Calculated properties

Within vdW-DF3-opt1, orthorhombic PbBeS2 (Pmc2_1) is found to have an energy of formation of -0.78 eV per atom.
Within MS2, orthorhombic Ir5Nb3 (Amm2) (remark: doubtful: it includes the strain energy of another functional's geometry) is found to have an energy of formation of -0.50 eV per atom.